Within PBE, trigonal ordered GaP0.5Sb0.5 (P3m1) is found to have a density of states within about 0.2 eV of the Fermi level of 0.055 states/eV per atom, a shear modulus (Hill average) of 34.21 GPa, a Young's modulus (Hill average) of 85.11 GPa, an elastic constant C11 of 102.3 GPa, an elastic constant C12 of 36.19 GPa and an elastic constant C13 of 23.00 GPa. trigonal In2BSb3 (P-3m1) (+2% equibiaxial strain in (11-20)) was studied in PBE, where its density of states within about 0.2 eV of the Fermi level equals 0.448 states/eV per atom. Within PBE, monoclinic CoNiGeSi (P21/m) ([001] axis strained uniaxially by +1.5%) is found to have a density of states within about 0.2 eV of the Fermi level of 0.420 states/eV per atom. trigonal ordered Sn0.5Ge0.5Pb2 (P3m1) (under 1.5 GPa) was studied in PBE+D3(BJ), where its density of states within about 0.2 eV of the Fermi level equals 0.206 states/eV per atom. HfZrNbN3 (I4mm) (+1% biaxial strain in the (001) plane) was studied in PBEsol, where its density of states within about 0.2 eV of the Fermi level equals 0.387 states/eV per atom, its energy relative to the unstrained cell equals 4.628 meV/atom and its mean in-plane stress, positive in tension equals 6.909 GPa. Within PBE, monoclinic W3Nb (P2/m) is found to have a density of states within about 0.2 eV of the Fermi level of 0.382 states/eV per atom and a mean Fermi velocity of 7.506 10⁵ m/s. Within PBEsol, tetragonal FeCo2Ni (P4/mmm) (+1% equibiaxial strain in (100)) is found to have a density of states within about 0.2 eV of the Fermi level of 0.902 states/eV per atom, a mean Fermi velocity of 3.079 10⁵ m/s, a spin polarisation near the Fermi level of -60.29 %, a largest spin moment on one atom of 2.600 μB, an energy relative to the unstrained cell of 1.297 meV/atom and a mean in-plane stress, positive in tension of 2.188 GPa. rhombohedral Ta4Mo2RuCo (R-3m) (+2% equibiaxial strain in (0001)) was studied in PBE, where its density of states within about 0.2 eV of the Fermi level equals 0.463 states/eV per atom, its spin polarisation near the Fermi level equals 45.86 % and its largest spin moment on one atom equals 1.117 μB.